Calculated properties

substitutional F at the O site in low-density amorphous InGaZnO4 (ρ = 4.75 g/cm³), original local environment of the O site: 1 Ga at 1.88 Å, 1 Zn at 2.01 Å, 2 In at 2.26 and 2.45 Å | HSE06 (relaxed in HSE06) (remark: a learned potential made the glass; not checked against measurements; one site in one model; includes a lasting rearrangement of the glass) | Fermi level, counted upwards from the conduction band minimum, at which the ion takes two electrons and parts into a neutral O vacancy and a distant ion (charge +1) 0.52 eV